Within DFT-PBEsol, TiCoNiSi6 (I4mm) (at 6 GPa) is found to have a density of states within about 0.2 eV of the Fermi level of 0.324 states/eV per atom. NiPd₂PtGe₄ (#6) (-1.5% uniaxial strain along [100], other dimensions held) was studied in DFT-PBE, where its mean distance to the nearest neighbour equals 2.460 Å, its shortest distance from Pt to its first shell of neighbours equals 2.479 Å and its longest distance from Pt to its first shell of neighbours equals 2.996 Å.